Computed values

## hydrogen interstitial (H_i) in a-In-Ga-Zn-O with In:Ga:Zn = 1:3:2
DD-PBE0 results
remark: a learned potential made the glass; not checked against measurements; in r2SCAN it would probably ionise first at some sites; a larger cell would probably lower r2SCAN's barrier at some sites
site-to-site standard deviation of the minimum single-hop barrier from metal-bound H to a hydroxyl, q = -1: 0.33 eV

## Ni2Al3 in No. 164, nickel–aluminum divacancy
PBEsol results
remark: the same calculation in r2SCAN missed its lab check on diffusion in compounds; a lower path may exist
migration barrier in the basal plane: 1.40 eV
sum of defect formation energy and basal-plane migration barrier, stoichiometric crystal at 300 °C: 4.50 eV
Em (⊥ c) from the lowest metastable minimum on the path: 1.10 eV
activation energy for migration along [001]: 1.45 eV
activation enthalpy for diffusion parallel to c, ΔHf + ΔHm, at stoichiometry and 300 °C: 4.54 eV

## monoclinic ZrO2 in P21/c, Os on Zr's site, net spin 2 μB at charge +2 and 3 μB at charge +1
HISS + one-dimensional multiphonon theory with HSE06 coupling results
remark: a lower electronic state was found; the carrier changes its orbital on the way; the host also self-traps holes; from an extrapolated curve; such values missed their lab check badly, and real capture can be far faster
hole-capture cross section of the +1 charge state at 300 K, direct multiphonon process: 1.1e-17 cm²

## Br_Si in MoSi2(112) (tetragonal phase, Si termination, depth 4.4 Å)
BEEF-vdW on rescaled rev-vdW-DF2 geometries results
remark: the same calculation in rev-vdW-DF2 missed its lab check on pure metals
Br_Si defect formation energy with chemical potentials fixed by gas-phase HBr minus ½ H2 for Br and the elemental solid for Si: 4.02 eV